crystal  space group  case  method  remark  step formation energy per period at chemical potentials midway between the elemental limits [meV]  formation energy per unit length of step edge (chemical potentials centered between the pure-element bounds) [meV/Å]  ledge energy per edge period in equilibrium with a pure titanium reservoir [meV]  ledge energy per edge period in equilibrium with a pure nitrogen reservoir [meV]
TiN  Fm-3m  step along [011] on the (100) surface, unreconstructed, one layer high, from the vicinal (5 -1 1) surface with terraces 7.4 Å wide, second lowest-energy edge termination in PBEsol at midway chemical potentials, whose least coordinated atom is Ti with 3 neighbours, with 0.5 fewer N atoms per period than the crystal and its terraces would have  RPBE on rescaled PBEsol geometries  the same calculation in r2SCAN+rVV10 missed its lab check  1199  396.0  431  1966